Simulation summary

With HSE06, we obtain for Al₇MgCaSr [P-4m2, no. 115] a DOS within ~0.4 eV of EF of 0.200 states/eV per atom.

With OFR2, we obtain for MnFe4Co4Ni [P4mm] a theoretical band-gap energy of 0.00 eV.

With optB88-vdW, we obtain for SbNSe [P21/c] a directionally averaged hole effective mass (harmonic mean) of 0.282 mₑ.

With PBEsol, we obtain for ordered Sn₀.₁Si₀.₄Ge₀.₅ [Imm2, no. 44] a heat of formation of 0.06 eV/atom.